crystal  system  method  remark  result
SiClCH₃ adspecies on the Si termination of TaSi₂(101̄2)  -  r²SCAN+rVV10//rev-vdW-DF2  the same calculation in rev-vdW-DF2 missed its lab check  formation energy w.r.t. CH₄(g) + SiH₄(g) + HCl(g) + H₂(g) -1.26 eV
ZnO in the NaCl (B1) structure containing 4.17% calcium on the metal sites  unstressed, disorder represented by a single Zn₄₆Ca₂O₄₈ quasirandom cell  HSE06 on r²SCAN+rVV10 geometries  this method missed its lab check  calculated VBM–CBM gap (counting any defect levels) 2.90 eV
Si(110) surface with all other sites capped by H  band of the bend of SiH bonded to three Si (6 modes per cell) at the reacting site after the step SiH2Cl2(g) → SiHCl2* + H* (at two bonded surface atoms (bare Si and bare Si)), 1.3 nm² per periodic cell  DFT-PBEsol  the product may have lower forms  intensity-weighted ⟨ν̃_harm⟩ 591 cm-1
low-density a-InGaZnO₄ model with ρ = 5.53 g·cm⁻³  O atom (of a hydroxyl; neighbours Zn at 1.98 Å (which has 4 O), In at 2.15 Å (5 O), In at 2.49 Å (6 O); H at 1.020 Å; 1.02 Å from the defect) at interstitial H (charge +1; as a hydroxyl; nearest metals Zn at 2.3 Å, Ga at 2.5 Å, In at 2.6 Å, Zn at 2.8 Å and In at 2.9 Å)  LAK on r²SCAN geometries  such values missed their lab check; a learned potential made the glass  ¹⁷O quadrupole coupling C_Q (eQV_zz/h) -3.49 MHz; EFG asymmetry parameter η 0.67
amorphous indium zinc oxide with an atomic In:Zn ratio of 1:3  Zn atom (bonded to 4 O; 3.77 Å from the defect) at an O vacancy (charge 0; the missing O was bonded to 2 In and 1 Zn; nearest metals Zn at 1.6 Å, In at 1.9 Å, In at 2.3 Å, Zn at 2.7 Å and Zn at 3.1 Å)  HSE06 on r²SCAN geometries  such values missed their lab check; a learned potential made the glass; it may ionize in a larger cell  ⁶⁷Zn quadrupole coupling constant (C_Q) 10.2 MHz
a 5-atom Cu cluster on bare InP(110)  lowest form found, unreacted with the surface  rev-vdW-DF2  the same calculation in r2SCAN+rVV10 missed its lab check; may include a change of the surface itself; an atom lies within the surface; rests on an intact structure that is metastable against reacting with the surface  E_f/atom, referenced to the bulk metal 0.75 eV; per-atom atomization energy of the supported cluster, to free atoms and the bare surface 2.84 eV; energy to split into supported clusters of 3 and 2 atoms 0.26 eV
zinc oxide  K replacing Zn, total spin moment of 1 μB in the 0 charge state and 0 μB in the -1 charge state  HISS  such values missed their lab check  lattice relaxation energy in charge state 0, starting from the relaxed structure of charge state -1 0.90 eV; Huang-Rhys parameter for charge state 0, from the relaxed geometry of charge state -1 33; ħΩ (charge 0, 0/-1 configuration coordinate) 23 meV; lattice relaxation energy in charge state -1, starting from the relaxed structure of charge state 0 1.12 eV; Huang-Rhys parameter for charge state -1, from the relaxed geometry of charge state 0 34; ħΩ (charge -1, 0/-1 configuration coordinate) 30 meV
wurtzite AlN with 16.7% Zn and 16.7% Zr on the cation sublattice  unstressed, disorder represented by a single Al₃₂Zn₈Zr₈N₄₈ quasirandom cell  r²SCAN+rVV10  -  (Z*11 + Z*22)/2 of Al, mean, with axis 3 along c 2.64 e; mean Z*33 of Al (3 ∥ c) 2.77 e; (Z*11 + Z*22)/2 of Zn, mean, with axis 3 along c 1.83 e; mean Z*33 of Zn (3 ∥ c) 1.96 e; (Z*11 + Z*22)/2 of Zr, mean, with axis 3 along c 3.93 e; mean Z*33 of Zr (3 ∥ c) 4.31 e
WO(OH)₂⁻(g) → WO(OH)(g) + OH⁻(g)  -  ωB97M-V//ωB97X-D3(BJ)  not checked against measurements  dissociation energy at 0 K 4.50 eV
m-ZrO₂(1̄11), clean surface  ligand transfer O* + CCl4 → O-CCl3* + Cl*, which hands Cl to a top Zr atom (originally bonded to 6 O), 1.33 nm² slab cell  HSE06-D3(BJ)//r²SCAN+rVV10  not checked against measurements  adsorption energy before reaction (negative if bound) -0.88 eV
gas-phase reaction ZnCl(Me-amd) → Zn(Me-amd) + Cl  Me-amd: N,N'-dimethylacetamidinato  ωB97M(2)//PBE0-D3(BJ)  -  ΔH_diss(298 K) of the bond 453.6 kJ mol⁻¹
Cr(CO)₆/c-TaN(100), clean surface, distorted  molecularly adsorbed at 0.65 per nm²  r²SCAN+rVV10  the thin slab distorts; the surface is metastable, as it has a lower form; at best metastable, as a reacted form is lower in r2SCAN+rVV10  minimum C-Ta distance between adsorbate C and surface Ta 2.11 Å; minimum O-Ta distance between adsorbate O and surface Ta 2.01 Å; minimum C-N distance between adsorbate C and surface N 1.47 Å; maximum change in C–O bond length upon adsorption 0.198 Å; maximum change in Cr–C bond length upon adsorption 0.159 Å
a-InGaZnO (In:Ga:Zn = 4:2:3)  O atom (of those within 4 Å) whose 1s level changes most at an O vacancy (charge +2)  DFT-r2SCAN  such values missed their lab check; a learned potential made the glass; some sites aren't minima in HSE06; some sites include a lasting rearrangement of the glass  average magnitude of C_Q = e²qQ/h for ¹⁷O across 21 sites 3.38 MHz; unsigned ¹⁷O QCC (C_Q), min. over 21 sites 1.35 MHz; maximum absolute nuclear quadrupole coupling constant C_Q of oxygen-17 among 21 sites 5.88 MHz; 1σ spread in the magnitude of C_Q(¹⁷O) across 21 sites 1.38 MHz; size of the quadrupole coupling C_Q of ¹⁷O (mean over the 3 sites where it's bonded to 2 In, 1 Ga and 1 Zn) 1.83 MHz; average magnitude of C_Q = e²qQ/h for ¹⁷O over the 3 sites with a bonding environment of 3 In and 1 Zn 3.28 MHz
splitting of adsorbed PH into hydrogen and phosphorus adatoms on the nickel-terminated (100) face of delta-phase Ni₂Si (axes chosen so that b < a < c)  -  harmonic transition-state theory on r²SCAN+rVV10//rev-vdW-DF2  the same calculation in rev-vdW-DF2 missed its lab check on barriers; the surface itself rearranges  log10 of the reverse rate constant in s⁻¹ at 300 °C, per site at unit coverages 9.5
BN(C(CH₃)(NCH₃))(CH₃) on Ni(111)  -  r²SCAN+rVV10//rev-vdW-DF2  the same calculation in rev-vdW-DF2 missed its lab check  formation energy w.r.t. BH₃(g) + NH₃(g) + CH₄(g) + H₂(g) 1.89 eV
Rh(111) with 1.0 Br per nm² on its terrace  etch step *RhBr + *Br → RhBr2(g) (the Rh is an adatom, and takes Br from the terrace), 0.99 nm² cell  transition-state theory on r²SCAN+rVV10  not checked against measurements; r2SCAN+rVV10's magnetism here may be an artefact; the products lie above the transition state; the saddle may be that of another motion  decimal logarithm of the rate constant for surmounting the barrier (s⁻¹) at T = 25 °C 10.4; decimal logarithm of the rate constant for surmounting the barrier (s⁻¹) at T = 250 °C 11.2; decimal logarithm of the rate constant for surmounting the barrier (s⁻¹) at T = 600 °C 11.7
amorphous indium gallium oxide with an atomic In:Ga ratio of 1:1  O atom (bonded to 3 In and 1 Ga; to 2 In and 1 Ga without the defect; 3.32 Å from the defect) at interstitial H (charge +1; as a hydroxyl; nearest metals In at 2.7 Å, In at 2.7 Å, Ga at 2.8 Å, In at 2.8 Å and In at 2.9 Å)  HSE06 on r²SCAN geometries  such values missed their lab check; a learned potential made the glass; includes a lasting rearrangement of the glass  ¹⁷O quadrupole coupling C_Q (eQV_zz/h) -2.07 MHz
Cr-doped polar orthorhombic ZrO₂ (Pca2₁) with Cr on 18.8% of cation sites and charge-compensating vacancies on 4.69% of O sites  unstressed, one Zr₂₆Cr₆O₆₁ special quasi-random structure, single-domain, long axis labelled 1, positive 3 along the polarization relative to the fluorite parent phase  DFT-PBEsol  not checked against measurements  piezoelectric modulus e33 -1.53 C m⁻²; piezoelectric modulus e31 -0.27 C m⁻²; piezoelectric modulus e32 -0.74 C m⁻²; piezoelectric modulus e15 -0.20 C m⁻²; piezoelectric modulus e24 0.54 C m⁻²
Gd-doped wurtzite GaN with Gd on 8.33% of cation sites  unstressed, disorder represented by a single Ga₄₄Gd₄N₄₈ quasirandom cell  DFT-HSE06  the same calculation in r2SCAN+rVV10 missed its lab check  high-frequency relative permittivity ε∞ perpendicular to c 5.30; εzz^∞ (z ∥ c) 5.43
β-gallium sesquioxide  O interstitial (Oᵢ), charge +1, spin 1/2, about C1 symmetry, nucleus: Ga with 6 O at 1.90 to 2.03 Å, 2.0 Å from the atom with the most spin  PBEsol on HSE06 geometries  the isotropic part lacks core polarization  Fermi contact term for ⁶⁹Ga -11.1 MHz; dipolar hyperfine coupling T(⁶⁹Ga) (A∥ = A_iso + 2T) 2.49 MHz
thermal ALD of Ru on Ru(0001) using Ru(dmbd)(CO)₃ and N₂H₄  doses: 10 Pa for 2 s then 100 Pa for 10 s, with 5 s purges, dmbd: 2,3-dimethylbutadiene  a mean-field microkinetic model on rev-vdW-DF2 (worse than guessing on published processes)  this model missed its lab check; the model has no sink for the precursor's carbon, so any that stays limits growth; no sign that the precursor is stable; the precursor may go on decomposing, so the real window may end far lower; the film may be impure  ALD window upper limit (scan range 50–400 °C) 400 °C
NH₂/OH/NH-terminated amorphous Si₂N₂O (1.7, 3.4 and 3.4 groups/nm², respectively)  band of the Si-O stretch of OH bonded to Si (mixed with the motion of the slab's own bonds; the higher in wavenumber of 2 such; 3 modes per cell), 1.2 nm² per periodic cell  r²SCAN+rVV10  such values missed their lab check in r2SCAN+rVV10; one small patch, and a learned potential made the glass  harmonic vibrational frequency of the band's lowest mode 945 cm-1; harmonic wavenumber of the highest mode in the band 965 cm-1; harmonic infrared absorption frequency for surface-normal polarisation 946 cm-1; harmonic frequency for in-plane polarization 962 cm-1
freestanding (011)-oriented Hf₀.₅Zr₀.₅O₂ thin film 8 cation layers thick, cut from the ferroelectric orthorhombic Pca2_1 phase  polar axis: c, ordering: alternate Hf and Zr planes, adsorbate loading per face: 4 H₂O per 37 Å²  one-shot HSE06 on r²SCAN+rVV10 orbitals and geometries  not checked against measurements  E_rel of the parent crystal (reference: bulk monoclinic P21/c) 66.1 meV per cation
β-trisilicon tetranitride  H at an interstitial site (Hᵢ), total magnetic moment 0 μB for q = +1 and 1 μB for q = 0, metastable configuration at q = +1  HISS  a lower electronic state was found; one charge is never the lowest (negative U); one vibration describes it poorly; from an extrapolated curve; such barriers missed their lab check, and real ones can be far lower  classical electron-capture energy barrier from the crossing of the configuration-coordinate curves, initial charge +1 0.02 eV; Marcus barrier for electron capture in charge state +1 0.11 eV; Marcus barrier for hole capture in charge state 0 0.01 eV
the gas-phase ligand exchange InCp + AlH3 → InH + AlH2Cp  -  r²SCAN-D4//ωB97X-D3(BJ)  not checked against measurements  ΔrH(298 K) 81.2 kJ mol⁻¹
CH3CH(CH3)NH2 adsorbed on Si-terminated CoSi2(111)  -  detailed balance with unit sticking on optB88-vdW//rev-vdW-DF2  the same calculation in rev-vdW-DF2 missed its lab check on binding energies  log10 k_des (s⁻¹) at 200 °C 4.5; log10 k_des (s⁻¹) at 300 °C 6.6; log10 k_des (s⁻¹) at 400 °C 8.0
aluminium arsenide  Co atom occupying an Al lattice site (CoAl), minimum-energy configuration at every charge state  DFT-HSE06  not checked against measurements  ΔEf (q = 0) at a hydrostatic volume change ΔV/V0 = -1.5% -11 meV; ΔEf (q = 0) at a hydrostatic volume change ΔV/V0 = +1.5% 9 meV; change in defect formation energy at -2% biaxial strain in the (001) plane, most favorable orientation, charge state 0 -101 meV; change in defect formation energy at +2% biaxial strain in the (001) plane, most favorable orientation, charge state 0 -86 meV; formation energy at -1% strain under [110] uniaxial stress relative to the unstrained crystal, charge state 0, energetically most favourable orientation -54 meV; formation energy at +1% strain under [110] uniaxial stress relative to the unstrained crystal, charge state 0, energetically most favourable orientation -19 meV
isolated slab with 6 metal-atom layers built from bulk P21/c Hf₀.₅Zr₀.₅O₂ in the (1̄11) orientation  Hf and Zr in alternate planes, bare, doped with 1 Ge for Hf per 44 Å² cell, dopants in the middle layers  r²SCAN+rVV10  not checked against measurements  solution energy (rutile GeO₂ consumed, monoclinic HfO₂ formed) 1.172 eV per Ge; vacuum-level step change abs(ΔE_vac(doped) − ΔE_vac(undoped)) 0.03 eV
dmap adsorbed on Ni/Si-terminated NiSi(111)  dmap: 1-dimethylamino-2-propoxide  optB88-vdW//rev-vdW-DF2  the same calculation in rev-vdW-DF2 missed its lab check  formation energy w.r.t. CH₄(g) + H₂O(g) + NH₃(g) + H₂(g) 2.22 eV
the reaction N2H4* → 2 NH2* on Mo(110) precovered with 2.3 (Cp) per nm²  1.75 nm² cell  r²SCAN+rVV10//rev-vdW-DF2  the same calculation in rev-vdW-DF2 missed its lab check on clean surfaces' barriers; the clean surface's cell may differ in width  change in apparent activation energy relative to the clean surface, both measured from the gas phase 0.43 eV
Zn-doped polar orthorhombic Hf₀.₅Zr₀.₅O₂ (Pca2₁) with Zn on 3.12% of cation sites and charge-compensating vacancies on 1.56% of O sites  unstressed, disorder represented by a single Zr₁₆Hf₁₅ZnO₆₃ quasirandom cell  DFT-HSE06  not checked against measurements  calculated VBM–CBM gap (counting any defect levels) 5.20 eV
bare α-Al2O3(0001)  surface Al atom (bonded to 3 O, and to Cl of the adsorbate; 0.5 Å above the adsorbate-free surface's top heavy atom) beside reacted GeCl4 (split into Cl3Ge (on Al and O) and Cl (on Al)), coverage 0.73 per nm²  HSE06 ΔSCF on r²SCAN+rVV10 geometries  its lab check passed, but had no case like this; its calibration, in a metal, may not carry over; other products may be lower  Al 2p3/2 core-electron binding energy (CEBE) from the adsorbate-free substrate's vacuum level on a scale anchored to one measured line 77.77 eV